Calculated properties

Compound  System  Functional  Remark  log10 of the relative uptake rate on W(110) versus SiO₂ at 150 °C  log10 of the relative uptake rate on W(110) versus SiO₂ at 250 °C
bare W(110) versus amorphous SiO2 with 4.1 OH per nm²  initial uptake of Hf(NO3)4 after the inhibitor bis(dimethylamino)dimethylsilane (100 Pa; a full layer wherever it stays), precursor at 10 Pa  transition-state theory on rev-vdW-DF2//r²SCAN+rVV10 (no better than guessing on published processes)  this method missed its lab check on sticking probabilities; first steps on ideal surfaces, not a film's selectivity; one patch of a glass that a learned potential made; the slab has a lower form; this approach missed its lab check on selectivity; uptake on SiO2 is rough; uptake on W(110) may be too high  14.0  12.5